According to r2SCAN, Ce3MnBi5 (P63/mcm) has a D_calc of 9.59 g cm⁻³, an E_hull (compound itself excluded from the hull) of 55 meV atom⁻¹, a cohesive energy per atom of 3.70 eV per atom and a total density of states (TDOS) at E_F of 0.63 per eV per atom.